Calculated properties

When Li$_2$YPuS$_4$ [P2/m] is calculated with r²SCAN, the minimum Li–S interatomic distance is 2.73 Å, the minimum Y–S interatomic distance is 2.74 Å and the minimum Pu–S interatomic distance is 2.78 Å.
We ran r²SCAN on KNa$_2$PO$_3$S [Cm] and found that its minimum P–O interatomic distance is 1.53 Å, its minimum P–S interatomic distance is 2.10 Å, its minimum Na–O interatomic distance is 2.29 Å and its minimum K–O interatomic distance is 2.74 Å.